DFT results

HSE predicts that cubic LaAs in No. 216 has a computed band gap E_g of 2.0 eV.

GGA-PBEsol predicts that orthorhombic TaNbAsP in No. 44 ([001], [010] shear strain component = +6.75%) (remark: doubtful) has an electronic DOS in a window of about ±0.2 eV centered on the Fermi energy of 0.116 states/eV per atom.